Simulation summary

r2SCAN run on YSbOSe2 (C2/m) finished: V/N = 23 Å^3/atom
HSE06 run on ThSiO4 (I41/a, tetragonal) finished: theoretical band-gap energy = 6.8 eV
AFQMC on cohesion (against r2SCAN) run on Ca2NCl (R-3m) finished: AFQMC correction to the cohesive energy = -0.17 eV per atom
PBE+U run on FeCr2O7 (C2) finished: theoretical band-gap energy = 1.2 eV
HSEsol run on LiBaSb (I41md, tetragonal) finished: formation enthalpy = -1.1 eV per atom
r2SCAN+U run on Ac2MgVO6 (R-3, rhombohedral) finished: D_calc = 8.33 g/cm^3, formation energy ΔE_cp relative to the most competing phases = -48 meV/atom
PBEsol run on Li3Pd4In4 (Pm, monoclinic) finished: thermal pressure coefficient at room temperature (PBEsol) = 4.05 MPa/K
r2SCAN run on Ag3Zn4Fe3S10 (Pmm2, orthorhombic) finished: theoretical band-gap energy = 0.0 eV
r2SCAN+rVV10 run on ZnMnS2 (P3m1, trigonal) finished: D_calc = 3.78 g/cm^3, formation energy ΔE_cp relative to the most competing phases = 18 meV/atom, cohesion energy = 3.85 eV per atom
PBE run on CrO2 (Pmmn, orthorhombic) finished: formation enthalpy = -1.8 eV per atom [experimental value: CrO2 (P42/mnm): formation enthalpy -598 kJ/mol (298 K)]
DD-r2SCANH with spin-orbit coupling run on Ba2TaO3N (Pnma, orthorhombic) finished: theoretical band-gap energy = 4.9 eV
r2SCAN run on Sr4Ni3O9 (Imm2, orthorhombic) finished: D_calc = 5.53 g/cm^3, cohesion energy = 5.01 eV per atom